Simulation summary

the reaction NiCp(NO)* → Ni(cyclo[CCHCHCHCH])(NO)* + H* on Si-terminated NiSi2(111) precovered with 15.6 Ni per nm² (1.15 nm² surface supercell) was studied in RPBE//rev-vdW-DF2 (remark: it binds differently on the clean surface), where its ETS(covered) − ETS(clean), both relative to the gas phase equals -1.31 eV.